DFT results

[LAK on r²SCAN geometries] amorphous-phase InGaZnO4, Zn atom (bonded to 3 O and 1 H; to 4 O without the defect; 1.88 Å from the defect) at an O vacancy holding one H (charge +1; as H on metal; the missing O was bonded to 2 In and 2 Zn; nearest metals In at 2.0 Å, Zn at 2.2 Å, Zn at 2.2 Å, In at 2.6 Å and Zn at 3.2 Å) (remark: such values missed their lab check; a learned potential made the glass): QCC C_Q for Zn-67 = 32.3 MHz